We ran DFT (LDA) on Ga2Al2SbP3 (Pm) and found that its calculated energy band gap is 0.56 eV. When In substituting for Ga in BaAu2GaGe (Cmme) (1 in 6) is calculated with r2SCAN+SOC, the average DOS within approximately ±0.4 eV of the Fermi level is 0.468 states/eV per atom. When neutral S_Te in ZrPtS3Te (P3m1) (24-atom cell, from the pure elements) is calculated with N12 (remark: doubtful: it includes the strain energy of another functional's geometry), the energy of formation is -0.17 eV. When neutral V_In (site 2 of 2) in InGaAlSb3 (P3m1) (36-atom cell) is calculated with DFT-PBEsol (remark: doubtful: the moment doesn't fit the electron count, so bands are partly filled on this k-mesh), the total spin moment m_s of the cell is 0.581 Bohr magnetons and the largest on-site spin moment is 0.063 Bohr magnetons. We ran WC on an orthorhombic CsO4I(001) slab (7.2 Å film) and found that its VBM depth below vacuum is 6.98 eV. When Co_In in pyrochlore In2Ge2O7 (1 in 8) is calculated with r2SCAN+rVV10, the total spin moment m_s of the cell is 4 Bohr magnetons and the largest on-site spin moment is 2.980 Bohr magnetons. We ran DFT-r2SCAN on Mn substituting for Ti (4-fold site) in Ti3Si2 (P4/mbm) (1 in 18) and found that its average DOS within approximately ±0.4 eV of the Fermi level is 0.711 states/eV per atom, its spin polarisation in the vicinity of the Fermi level is 2.33 %, its total spin moment m_s of the cell is 2.124 Bohr magnetons and its largest on-site spin moment is 3.597 Bohr magnetons. When a two-dimensional structure of MoNCl3 (P-1) (1 layer) is calculated with r2SCAN+rVV10, the VBM depth below vacuum is 8.03 eV. When Au3In3Sb (R-3) is calculated with MACE-MPA-0 (machine-learned potential), the lowest zone-center optical phonon frequency (negative if imaginary) is 25.42 cm^-1. When a neutral S vacancy (site 3 of 3) in La3CdAlS7 (P63) (24-atom cell) is calculated with DFT-PBEsol, the calculated max. energy gap near E_F is 1.061 eV and the calculated HOMO-LUMO energy gap ΔE_HL is 1.061 eV. When Ga substituting for Zn in Mg3ZnO4 (Imm2) (1 in 8) is calculated with DFT-PBEsol, the calculated max. energy gap near E_F is 2.298 eV and the calculated HOMO-LUMO energy gap ΔE_HL is 0.000 eV. When Ni9Ga3BC2 (P-3m1) is calculated with DFT-r2SCAN (remark: doubtful: the cell and its end members may not have kept one structure), the mixing enthalpy with respect to Pm-3m Ni3GaC and Pm-3m Ni3GaB is 0.039 meV/atom. When MoPt2Cu (P4/mmm) is calculated with DFT-PBEsol, the θ_D from elastic constants is 376.2 K. When a Cd2HgSSe2(010) slab (Cmc21) (7.4 Å film) is calculated with DFT-HSE06, the electron affinity (EA) is 4.24 eV. When Y3CuSnSeS6 (P1) (close pair) is calculated with AM05 (remark: doubtful: it includes the strain energy of another functional's geometry), the defect pairing energy (negative when pairing is favourable) is -0.157 eV. We ran r2SCAN+rVV10 on ordered Hg0.5Zn0.5Te (Pna21) and found that its average volume per atom is 31.2 A^3/atom. When neutral Hf_Sc (site 2 of 4) in MgSc6HfO12 (C2) (40-atom cell) is calculated with r2SCAN+D3(BJ)-ATM, the calculated max. energy gap near E_F is 3.412 eV and the calculated HOMO-LUMO energy gap ΔE_HL is 0.700 eV. When a neutral Mn vacancy (10-fold site) in LaMn12 (I4/mmm) (26-atom cell, Mn-rich) is calculated with DFT-PBEsol (remark: doubtful), the energy of formation is 2.10 eV. When neutral v_V (6-fold site) in V3GaC2 (P63/mmc) (48-atom cell, from the pure elements) is calculated with PET-MAD-S 1.6 (machine-learned potential), the energy of formation is 4.65 eV. We ran SG4 on the (001) surface of PtNiZn3 (C2/c) (6.4 Å film) and found that its E_vac − E_F is 4.71 eV. When the (110) surface of HfZr2NbN4 (P4/mmm) (4.5 Å film) is calculated with DFT-r2SCAN, the surface energy γ is 1.50 J m⁻². When neutral Si_i in Pt2PdSi4 (R-3m) (28-atom cell, from the pure elements) is calculated with DFT-PBEsol, the energy of formation is 0.84 eV. We ran MACE-MPA-0 (machine-learned potential) on neutral V_Pd (site 3 of 5) in RhPd12Ag3 (P4/mmm) (32-atom cell, from the pure elements) and found that its energy of formation is 1.11 eV. When MnSnSe4 (P-1) is calculated with DFT (LDA), the average DOS within approximately ±0.4 eV of the Fermi level is 0.360 states/eV per atom, the spin polarisation in the vicinity of the Fermi level is 9.67 % and the largest on-site spin moment is 3.403 Bohr magnetons.